DFT results

- diamond (C), substitutional Cl (Cl_C), charge +1, spin 1, about C2v symmetry, nucleus: C with 4 C at 1.52 to 1.55 Å, 2.26 Å from the atom with the most spin, mean of 2 alike: HSE06 hybrid DFT principal ¹³C hyperfine value (smallest in size) 12.7 MHz, principal ¹³C hyperfine value (middle in size) 13.0 MHz, principal ¹³C hyperfine value (largest in size) 16.6 MHz, core-polarization part of the isotropic ¹³C hyperfine coupling -0.63 MHz
- 4H-SiC, Co dopant on a Si site (Co_Si), 4H polytype, charge -1, spin 2, on the hexagonal site of Si, about Cs symmetry, nucleus: C with 3 Si at 1.84 to 1.85 Å and 1 Co at 2.00 Å, 2.0 Å from the atom with the most spin: HSE06 hybrid DFT (remark: the ground state is unsure) principal ¹³C hyperfine value (smallest in size) 5.71 MHz, principal ¹³C hyperfine value (middle in size) 6.56 MHz, principal ¹³C hyperfine value (largest in size) 16.9 MHz, core-polarization part of the isotropic ¹³C hyperfine coupling -3.75 MHz
- c-BN, C dopant on a B site (C_B), charge 0, spin 1/2, about C3v symmetry, nucleus: C with 3 N at 1.46 Å, part of the defect and with the most spin: HSE06 hybrid DFT (remark: this charge is never the stable one) principal ¹³C hyperfine value (smallest in size) 135 MHz, principal ¹³C hyperfine value (middle in size) 135 MHz, principal ¹³C hyperfine value (largest in size) 349 MHz, core-polarization part of the isotropic ¹³C hyperfine coupling -87.3 MHz
- beta-Si3N4, C dopant on a N site complexed with a P dopant on a Si site (C_N–P_Si), charge -1, spin 1/2, on the N site with 3 Si at a mean 1.74 Å, about Cs symmetry, nucleus: C with 1 P at 1.71 Å and 2 Si at 1.78 Å, part of the defect, 1.71 Å from the atom with the most spin: HSE06 hybrid DFT (remark: this charge is never the stable one) principal ¹³C hyperfine value (smallest in size) -1.84 MHz, principal ¹³C hyperfine value (middle in size) -7.39 MHz, principal ¹³C hyperfine value (largest in size) -7.80 MHz, core-polarization part of the isotropic ¹³C hyperfine coupling -1.52 MHz